DD-PBE0 on HSE06 geometries predicts that interstitial Co in diamond cubic Si in Fd-3m (charge 0, spin 1/2, about D3d symmetry, nucleus: Si with 4 Si at 2.33 to 2.36 Å, 4.49 Å from the atom with the most spin, mean of 6 alike) (remark: not HSE06's ground state) has a Voronoi spin population of the atom of -0.002 electrons.
PBE0-D3(BJ) on r2SCAN+rVV10 geometries gives the reaction Si-CH3 + CH3OH → Si-OCH3 + CH4 of one molecule with one Si-CH3 bond in Si<sub>30</sub>C<sub>10</sub>O<sub>55</sub>H<sub>30</sub> model of organosilicate glass (SiCOH) with a methyl-to-silicon ratio of 1:3 (single site chosen for a low-energy transition state: bond length 1.84 Å, Si under attack with 3 O and 1 C neighbors, departing C with 3 H and 1 Si neighbors and angles to the bond of 110°, 111° and 112°) (remark: barely checked against measurements; the glass is a bond-switching model; probably about 0.2 eV too low, to judge by coupled cluster on molecules) an energy of the transition state with respect to the separated reactants (free molecule and glass) of 1.35 eV and an E<sub>act</sub> with respect to the molecule's most favorable state next to the bond of 1.84 eV.
r2SCAN+rVV10 predicts that layered hexagonal (held flat) AlN with Mg on 8.33% of the cation sites and Ti on 8.33% of the cation sites (clamped to the wurtzite phase's (0001) plane at +3% biaxial strain, one quasi-random Al40Mg4Ti4N48 cell) (remark: not checked against measurements) has an a of 3.241 angstrom and a lattice parameter c of 4.267 angstrom.
RPBE ΔSCF on r2SCAN+rVV10 geometries gives an N atom (in C8H21N2Si; bonded to H, C and Si, and to Mo of the surface; one of 2 alike) of reacted SiH2(NHtBu)2 (split into C8H21N2Si (on Mo) and H (on Mo)) on uncovered (110) face of molybdenum (surface coverage 0.65 nm⁻²) (remark: its lab check passed, but had no case like this; other products may be lower) a BE(N 1s) relative to the Fermi edge with single-line experimental calibration of 398.61 eV.
HSE06 on r2SCAN geometries predicts that an O atom (bonded to 4 Zn; 3.11 Å from the defect) at an O vacancy (charge 0; the missing O was bonded to 1 In, 1 Ga and 2 Zn; nearest metals Zn at 1.6 Å, Zn at 1.7 Å, In at 2.2 Å, Ga at 2.4 Å and Zn at 2.8 Å) in amorphous multicomponent oxide with In, Ga and Zn cations in a mole ratio of 1:3:6 (remark: such values missed their lab check; a learned potential made the glass) has a ¹⁷O quadrupole coupling C_Q (eQV_zz/h) of 2.91 MHz.
RPBE//r2SCAN+rVV10 predicts that the etch step HF(g) → F (on 1 Al) + H (on 1 O) (HF splitting its H-F bond, starting over Al and O) on hydroxylated α-Al<sub>2</sub>O<sub>3</sub>(1-102) with 4.1 terminal and 4.1 bridging OH per nm² (1.22 nm² slab model) (remark: not checked against measurements) has a relative energy of the product (separated reactants = 0) of -1.50 eV.
hybrid DFT (HSE06) gives Hf-site Al paired with Hf-site La in HfZrO<sub>4</sub> in Pc (polar orthorhombic phase, Hf and Zr in alternate (001) planes, charge -1, spin 1/2, about C1 symmetry, nucleus: La with 8 O at 2.21 to 2.95 Å, part of the defect, 2.6 Å from the atom with the most spin) (remark: this charge is never the stable one; the isotropic part lacks core polarization) a ¹³⁹La A-tensor principal component (smallest in magnitude) of 19.7 MHz, an intermediate-magnitude principal value of the HFC tensor A(¹³⁹La) of 19.9 MHz and a largest-magnitude principal value of the HFC tensor A(¹³⁹La) of 67.8 MHz.
r2SCAN+rVV10 gives a loss peak (mostly the O-H stretch of hydrogen-bonded OH bonded to Al and In) in the infrared difference spectrum (after less before, reacting groups only, field normal to the surface, 20 cm-1 line width) of the step O-H* + O-AlCl2* → (O)2AlCl* + HCl (earlier: AlCl3 monomer binds at O-H and loses Cl as HCl) on a-InGaZnO<sub>4</sub> with 6.9 surface OH sites per nm² (A<sub>cell</sub> = 1.2 nm²) (remark: such values missed their lab check in r2SCAN+rVV10; one small patch, and a learned potential made the glass; other bonds also changed, which the equation doesn't show; the product may have lower forms) a wave number (harmonic) of 3058 1/cm.
DFT (r2SCAN) gives Ti-site vanadium in anatase TiO<sub>2</sub> in I4<sub>1</sub>/amd (total magnetic moment 1 μB for q = +2 and 0 μB for q = +1) (remark: the same atoms are lower as another defect; one charge would lose its carrier to a band; from an extrapolated curve; such barriers missed their lab check, and real ones can be far lower) a ΔE<sub>b</sub> for e⁻ capture (Marcus), initial charge state +2 of 0.72 eV.
r2SCAN on HSE06 geometries gives Ga-site Mn paired with Ga-site Sc in wurtzite GaN (charge +2, spin 1, about Cs symmetry, nucleus: Ga with 4 N at 1.92 to 2.04 Å, 3.21 Å from the atom with the most spin, mean of 2 alike) (remark: the isotropic part lacks core polarization; in a test radical the isotropic part was over 25% off the all-electron value) an isotropic hyperfine parameter a(⁶⁹Ga) of 26.4 MHz and an anisotropic part (A∥ − a<sub>iso</sub>)/2 of the ⁶⁹Ga hyperfine interaction of 2.10 MHz.
rev-vdW-DF2 gives the reaction Rh(acac)(cod)* → Rh(cod)* + acac* on Rh(211) precovered with 1.1 acac per nm² (1.78 nm² cell, acac: acetylacetonate, cod: 1,5-cyclooctadiene) (remark: this method missed its lab check on clean surfaces' barriers; the barrier may be far too high, as the path may not begin at the reactant's lowest pose; the clean surface was searched harder than the layer) an E<sub>TS</sub>(covered) − E<sub>TS</sub>(clean), both relative to the gas phase of 1.38 eV.
transition-state theory on ωB97M-V//r2SCAN+rVV10 with a CCSD(T) cluster correction gives the etch step (*Ge)3GeBr + H2O(g) → (*Ge)3Ge(OH) + HBr(g) (H2O replacing Br) on Ge(111) with a full layer of Br, one on each top Ge atom (A = 1.25 nm² per surface cell) (remark: r2SCAN+rVV10 missed its lab check on barriers) a log10 of the rate in s⁻¹ at which a free site reacts over the barrier with the gas at 1 Torr, 25 °C of -20.9, a log10 of the rate in s⁻¹ at which a free site reacts over the barrier with the gas at 1 Torr, 250 °C of -11.5, a log10 of the rate in s⁻¹ at which a free site reacts over the barrier with the gas at 1 Torr, 600 °C of -6.4 and a base-10 logarithm of the forward rate constant in s⁻¹ at 25 °C, with the adsorbed state as the initial state of -13.9.
PBEsol on HSE06 geometries predicts that Hf-site Y paired with an O vacancy in polar orthorhombic HfO<sub>2</sub> in Pca2<sub>1</sub> (charge +2, spin 1/2, on the O site with 3 Hf at a mean 2.10 Å, about C1 symmetry, nucleus: O with 3 Hf at 2.05 to 2.33 Å and 1 O at 2.30 Å, 2.3 Å from the atom with the most spin) (remark: the electron may be partly the host's own) has an isotropic ¹⁷O HFCC of -27.0 MHz, a uniaxial hyperfine constant b of the oxygen-17 nucleus (A∥ = a + 2b) of -53.3 MHz, a nuclear quadrupole coupling constant of ¹⁷O of -5.05 MHz and a Voronoi spin population of the atom of 0.343 electrons.
rev-vdW-DF2 on r2SCAN+rVV10 geometries gives the reaction Si-N + CH3OH → Si-OCH3 + H-N of one molecule with one Si-N bond in a-Si<sub>2</sub>N<sub>2</sub>O (one site selected as typical, initial bond length 1.69 Å, attacked Si linked to 1 O and 3 N, leaving-group N to 3 Si at 90° and 156° to the bond being broken) (remark: barely checked against measurements; a learned potential made the glass; probably about 0.2 eV too low, to judge by coupled cluster on molecules; the attacked bond doesn't fully break) an energy of the transition state with respect to the separated reactants (free molecule and glass) of 3.31 eV.
r2SCAN+rVV10 gives the reaction 1/2 H2(g) → H(surface) on initially clean Ag(111) after adsorption of 3.5 H atoms per nm² (A = 0.86 nm² per surface cell) (remark: this method missed its lab check) a mean energy change of the reaction on going from zero to this coverage of 0.08 eV and an average reaction energy from 1.2 per nm² to this coverage of 0.07 eV.
LC-ωPBE-D3(BJ)/SMD//B3LYP-D4 gives the aqueous oxidation of the Si-H bond of Si-H at a corner of a ten-atom cage cut from silicon and capped with H, as on a (111) face (a cluster model of silicon) by peracetic acid (alternative path (not the lowest found) via multi-step oxidation, 3 extra explicit waters, 1 M etchant) (remark: this method missed its lab check) an overall free-energy barrier ΔG‡ (25 °C, largest climb from the reactants or any earlier minimum) of 162.3 kJ/mol.
DFT (r2SCAN) gives defect complex of an oxygen vacancy and an added fluorine atom near the a-HfO<sub>2</sub>/a-InGaZn<sub>4</sub>O<sub>7</sub> heterointerface (z = 0.2 Å into amorphous HfO<sub>2</sub>, with z = 0 at interface 1) (remark: one site in one model; the defect moves or rebonds away from this site; a lower structure may be missing; its depth differs with its charge; not checked against measurements) an energy change on passivation, atoms exchanged with F<sub>2</sub> molecules, Fermi level at midgap of amorphous InGaZn<sub>4</sub>O<sub>7</sub> (negative if exothermic) of -2.55 eV and a ΔE<sub>pass</sub> for HF → passivated defect + 1/2 H<sub>2</sub>, E<sub>F</sub> at midgap of a-InGaZn<sub>4</sub>O<sub>7</sub> (negative = exothermic) of 0.27 eV.
HSE06-D3(BJ)//r2SCAN+rVV10 with a CCSD(T) cluster correction predicts that the etch step (*O)3Si(OH) + HF(g) + HF(g) → (*O)2SiF(OH) + *OH + HF(g) (HF breaking the Si-O back bond, with a second HF as the proton's relay) on (10-10) α-quartz SiO<sub>2</sub> bearing 7.6 vicinal OH groups per nm² (1.31 nm² slab model) (remark: r2SCAN+rVV10 missed its lab check on barriers) has an E(TS) − E(adsorbed reactants) of 2.12 eV, an E<sub>TS</sub> (relative to separated reactants) of 1.07 eV and an activation barrier in the backward direction from an intermediate of 0.42 eV.
r2SCAN+rVV10 gives a 4-atom Pd cluster on bare ZrN(100) (lowest form found, unreacted with the surface) (remark: this method missed its lab check; the program warned about an electronic state; this method wrongly makes the bulk metal magnetic) a formation energy per metal atom (reference: bulk metal) of 0.55 eV.
DFT (r2SCAN) predicts that C on the Si site paired with C-site F in 4H-SiC (hk configuration, Si(h) and C(k) sites, total magnetic moment 1 μ_B for q = +2 and 0 μ_B for q = +1) (remark: may be a broken-symmetry spin state; such energies were too low in their lab check) has a vertical photoluminescence energy for electron capture at charge +2 of 0.91 eV, an optical ionization energy (vertical) for electron detrapping from charge +1 of 1.73 eV, a vertical PL energy, valence band hole captured by the defect at q = +1 of 0.87 eV and a vertical photoionisation energy for hole release from charge state +2 of 1.69 eV.
TASK predicts that an O dangling bond (backed by one Si) near the interface of SiO2 on 3C-SiC(001) (z = 3.6 Å into amorphous SiO<sub>2</sub>, with z = 0 at interface 1) (remark: one site in one model; shallow levels aren't counted; its depth differs with its charge) has a stable charge with the Fermi level at the VBM of 3C-SiC of 0.00 e and a stable charge with the Fermi level at the CBM of 3C-SiC of -1 e.
ωB97X-D3(BJ) predicts that an intermediate of the gas-phase ligand exchange W(CH3)3F3 + Al(CH3)3 → W(CH3)4F2 + Al(CH3)2F (singlet, with both the old and the new bonds) has a molar entropy at 298 K and 1 bar referenced to the isolated reactants of -205.3 J/(mol K) and an overall charge on the first reactant's atoms by Hirshfeld (stockholder) partitioning of 0.01 e.
DFT (r2SCAN) gives a Zn atom (bonded to 4 O at 1.90 to 2.05 Å) in non-crystalline Ga-Zn oxide of metal composition Ga:Zn = 1:1 (no defects, quench #6) (remark: such values missed their lab check; a learned potential made the glass) a ⁶⁷Zn NMR quadrupolar coupling parameter C_Q of -22.4 MHz and an EFG asymmetry parameter η of 0.23.
RPBE on rescaled r2SCAN geometries gives the Ni-O pair (Ni on Ru's site and interstitial O) in Ru in P63/mmc (96-site supercell, 1.75 Å apart, sharing no host neighbours, O beside 3 Ru) (remark: not checked against measurements) a binding energy of the complex (positive if association is favoured) of 0.620 eV.